Computed values

Within PBEsol, a neutral Ru-on-Mo antisite (next to 2 C and 1 N) in Mo2Ru2CN (Pm) (36-atom cell, from the pure elements) (remark: doubtful: it relaxed to a cell whose proportions differ from the given one's by over 8%) is found to have a ΔE$_f$ of 0.89 eV.
A neutral Mg vacancy in MgZr3N (Pm-3m) (35-atom cell, from the pure elements) was studied in r2SCAN, where its ΔE$_f$ equals 2.91 eV.
A neutral Pt vacancy (V$_{\mathrm{Pt}}$) (site 4 of 4) in AgPt$_9$Ta$_2$ (P4/mmm) (24-atom simulation cell, with respect to the elemental phases) was studied in HSE06 (remark: doubtful: it includes the strain energy of another functional's geometry), where its ΔE$_f$ equals 1.94 eV.
A neutral Sn-on-Pt antisite (8-fold site) in Pt2Ni3Sn4 (P3m1) (36-atom cell, from the pure elements) was studied in PET-OMat-S (machine-learned potential), where its ΔE$_f$ equals 1.57 eV.
A neutral N interstitial in Mg2MnAu9 (P4/mmm) (24-atom cell, from the pure elements) was studied in HSE06 (remark: doubtful: it includes the strain energy of another functional's geometry), where its ΔE$_f$ equals 3.13 eV.
A neutral Mg vacancy (V$_{\mathrm{Mg}}$) in Zn$_5$Mg$_2$Te$_7$ (Imm2) (28-atom simulation cell, with respect to the elemental phases) was studied in SevenNet-0+D3(BJ) (machine-learned potential), where its ΔE$_f$ equals 2.50 eV.
Within mBEEF, a neutral Al self-interstitial (Al$_{\mathrm{i}}$) in AlGa$_3$N$_2$As$_2$ (Cm) (32-atom simulation cell, with respect to the elemental phases) (remark: doubtful: it includes the strain energy of another functional's geometry) is found to have a ΔE$_f$ of 0.77 eV.
Within vdW-DF-cx, a neutral O vacancy (V$_{\mathrm{O}}$) (next to 1 Au and 2 Mn) in AuMnO$_3$ (P2$_1$/m) (30-atom simulation cell, with respect to the elemental phases) (remark: not the ground state; doubtful: it includes the strain energy of another functional's geometry) is found to have a ΔE$_f$ of 2.45 eV.